{"formula": "Mo2FeKO8", "sg": "P-3m1, no. 164", "case": "neutral K interstitial (K_i), 36 atoms/cell", "xc": "PBEsol+U", "total magnetization of the cell [Bohr magnetons]": 14, "maximum site-projected spin moment [Bohr magnetons]": 4.248}
{"formula": "In3S4", "sg": "I41/amd, no. 141", "case": "vanadium dopant on an In site (6-fold site), substitution level 1/12", "xc": "DFT-LDA", "DOS near EF (about ±0.4 eV) [states/eV per atom]": 0.339, "DOS spin polarization near EF [%]": -8.37, "total magnetization of the cell [Bohr magnetons]": 2.128, "maximum site-projected spin moment [Bohr magnetons]": 1.787}
{"formula": "ZrTiTe4", "sg": "P2/m", "case": "Y substituting for Zr, 1 in 4", "xc": "HSE06 hybrid DFT", "DOS near EF (about ±0.4 eV) [states/eV per atom]": 0.172}
{"formula": "La5PSe4", "sg": "I4/mmm", "case": "neutral La vacancy (next to 1 P and 5 Se), 30-atom cell, from the pure elements", "xc": "r2SCAN+D3(BJ)-ATM", "defect formation enthalpy ΔHf [eV]": 2.87}
{"formula": "Y3PdIn5", "sg": "P-62m", "xc": "OFR2", "DOS near EF (about ±0.4 eV) [states/eV per atom]": 0.326}
{"formula": "CoFe2", "sg": "P-6m2, no. 187", "case": "Pd dopant on a Co site (PdCo), substitution level 1/18", "xc": "r2SCAN meta-GGA", "a [Å]": 2.507, "lattice parameter c [Å]": 12.93, "⟨d⟩ from the doped site to its 12 NNs [Å]": 2.612, "relative change in volume per atom [%]": 18.70}
{"formula": "Ge5Si", "sg": "P-6m2, no. 187", "case": "Sn dopant on a Si site (SnSi), substitution level 1/8", "xc": "r2SCAN meta-GGA", "a [Å]": 3.982, "lattice parameter c [Å]": 19.72, "⟨d⟩ from the doped site to its 4 NNs [Å]": 2.574, "relative change in volume per atom [%]": 1.296}
{"formula": "Cu3Au-type Pt3Mn", "case": "Pb dopant on a Mn site (PbMn), substitution level 1/8", "xc": "DFT (PBEsol)", "remark": "doubtful", "energy of substitution [eV]": 1.36}
{"formula": "CrTiHf2N4(100)", "sg": "I-4m2, no. 119", "case": "6.6 Å thick", "xc": "HSE03", "total magnetic moment per atom [μB/atom]": 0.44}
{"formula": "Zr8Si", "sg": "I4/mmm, no. 139", "xc": "PET-OMat-S (machine-learned potential)", "minimum optical phonon frequency ω_min at the Γ point (imaginary modes negative) [cm⁻¹]": 78.83}
{"formula": "IrRuYSi2", "sg": "I-4m2, no. 119", "case": "neutral vacancy on the Ru sublattice (VRu), 25 atoms/cell", "xc": "r2SCAN meta-GGA", "mean outward displacement of first-shell atoms from the defect site [Å]": -0.115, "greatest distance moved by any host atom [Å]": 0.127}
{"formula": "W3Nb4(0001)", "sg": "R-3m, no. 166", "case": "6.5 Å thick", "xc": "HISS+SOC", "remark": "doubtful: it includes the strain energy of another functional's geometry", "surface formation energy [J m-2]": 3.96}
{"formula": "Ta10Ge7", "sg": "P-31m, no. 162", "xc": "PET-MAD-S 1.6 (machine-learned potential)", "volume per atom [Å^3/atom]": 16.5}
{"formula": "Ti3Zr2Ge4(100)", "sg": "P21/c, no. 14", "case": "13.0 Å thick", "xc": "DFT-LDA", "WF [eV]": 4.92}
{"formula": "LaAgGeTe3", "sg": "P21/m", "case": "neutral Ge-on-Te antisite (next to 1 Ag, 2 Ge and 3 La), 24-atom cell", "xc": "r2SCAN meta-GGA", "mean outward displacement of first-shell atoms from the defect site [Å]": -0.206, "greatest distance moved by any host atom [Å]": 0.609}
{"formula": "Ca4Ag4Te4I3Cl", "sg": "Cm", "xc": "rev-vdW-DF2", "harmonic average of the effective mass of holes over crystal directions [m₀]": 0.513}